First-principles data

- β-ZrF4 (100) facet, ligand transfer F* + SiCl4 → Cl* + SiFCl3, which hands Cl to a top Zr atom (originally bonded to 6 F; already with 2 Cl in place of as many F), surface unit cell of 1.54 nm²: r2SCAN+rVV10 (remark: this method missed its lab check on barriers) barrier height measured from the adsorbed state 1.56 eV, transition-state energy relative to the separated reactants 1.00 eV, E_a,rev (from the adsorbed products) 0.78 eV
- gaseous GaMe2(dmae), name: (2-dimethylaminoethoxo)dimethylgallium: binary-encounter-Bethe (BEB) theory on G0W0 levels//ωB97X-D3(BJ) (remark: not checked against measurements) electron-impact ionization rate constant (Maxwellian EEDF, T_e = 2 eV) 6.2e-16 m³/s, electron-impact ionization rate constant (Maxwellian EEDF, T_e = 3 eV) 4.9e-15 m³/s, electron-impact ionization rate constant (Maxwellian EEDF, T_e = 5 eV) 3.2e-14 m³/s, electron-impact ionization rate constant (Maxwellian EEDF, T_e = 10 eV) 1.7e-13 m³/s
- Re in P63/mmc, Pt diffusion by exchange with a vacancy, replacing rhenium, with a rhenium-site vacancy as its partner: r²SCAN (remark: this method missed its lab check on differences between solutes) E_a for diffusion, equilibrium c_v 5.41 eV, extrinsic diffusion activation energy (fixed vacancy concentration) 2.16 eV
- cleavage of the Si–C bond in Si(OH)3-CH3, a molecular model of low-k organosilicate glass, by aqueous HF, 2 further explicit waters, etchant at 1 mol/L, a second alternative to the lowest path found, dissociative path: PBE0-D3(BJ)/SMD//B3LYP-D4 (remark: this method missed its lab check; rough, as a constrained structure stands in for a saddle) free energy of activation ΔG_act (25 °C, max. rise from reactants or any prior minimum) 177.4 kJ mol⁻¹
- alpha-quartz SiO2 in P3221, Sn dopant on a Si site next to a S dopant on an O site, charge -1, spin 1/2, about C1 symmetry, nucleus: O with 1 Si at 1.58 Å and 1 Sn at 1.98 Å, 1.98 Å from the atom with the most spin: HSE06 smallest-magnitude principal value of the ¹⁷O hyperfine tensor -31.1 MHz, ¹⁷O HFC principal value A_ii (second largest in magnitude) -31.5 MHz, ¹⁷O principal hyperfine coupling constant (largest in magnitude) -48.2 MHz, core correction A_1c to the ¹⁷O Fermi-contact hyperfine coupling 3.69 MHz
- non-crystalline In–Ga–Zn oxide with [In]:[Ga]:[Zn] = 2:1:3, Ga atom (bonded to 5 O; to 4 O without the defect; 2.48 Å from the defect) at interstitial H (charge -1; as a hydroxyl; nearest metals Zn at 2.4 Å, Ga at 2.5 Å, Ga at 2.5 Å, Ga at 2.6 Å and Zn at 3.3 Å): r²SCAN (remark: not checked against measurements; a learned potential made the glass; metals trap two of the electrons, and in HSE06 such forms are almost never as stable as charge +1; includes a lasting rearrangement of the glass; without the cell's charged background, about 0.2 eV higher per unit of positive charge; with the core hole its sign may differ) initial-state chemical shift of the Ga 1s binding energy from its mean in the defect-free film -0.10 eV, initial-state Ga 1s core-level binding energy shift relative to the same atom in the defect-free structure -0.30 eV
- aqueous-phase hydrolytic Si–Br bond scission facilitated by HF in the Si(SiH3)3–Br cluster representing a halogen-etched Si surface, microsolvated by 3 extra waters, 1 mol/L etchant, associative route: DLPNO-CCSD(T)/CBS//B3LYP-D4 plus ωB97M-V/SMD solvation (remark: this method missed its lab check; another of the molecules may react from a side branch more easily; rough, as its top isn't a saddle) free energy of activation ΔG_act (25 °C, max. rise from reactants or any prior minimum) 46.1 kJ mol⁻¹, decadic logarithm of the Eyring–Polanyi rate per bond in s⁻¹ at 25 °C with etchant at 1 mol dm⁻³ 4.7
- RuAl in Pm-3m, In diffusion by exchange with a vacancy, replacing aluminum, with an aluminum-site vacancy as its partner: r²SCAN (remark: not checked against measurements; a structure wasn't relaxed in its final electronic state; the vacancy wasn't relaxed in its final electronic state; in the lowest pair an atom of Ru has filled the Al vacancy and left its own site empty) solute–vacancy binding energy (positive = attractive) 0.46 eV